Within PBEsol ΔSCF on r²SCAN+rVV10 geometries, a Si atom (bonded to 2 H, and to O of the surface) of intact adsorbed SiH2 on (101) face of alpha-cristobalite SiO2 carrying 4.9 hydroxyls per square nanometre as single silanols (coverage 0.61 per nm²) (remark: not checked against measurements; at best metastable, as a reacted form is lower) is found to have a Si 2p3/2 CLS relative to Si coordinated to 2 H in an isolated SiH2 molecule of -2.30 eV.
the aqueous conversion of [Hf(C2H4NO2)2(OH)2(H2O)] (pentagonal bipyramidal, singlet, ligand bound by 2 amine N and 2 carboxyl O) to [Hf(C2H4NO2)(C2H5NO2)(OH)3(H2O)] (capped octahedral, singlet, ligand bound by 1 amine N and 2 carboxyl O, protonated at amine N) (balanced by liquid water; ligand, in any protonation state: glycinate) was studied in LC-ωPBE-D3(BJ)/SMD//B3LYP-D4 with no outer waters (remark: not checked against measurements), where its standard Gibbs free energy change at 25 °C equals 25.4 kJ mol⁻¹.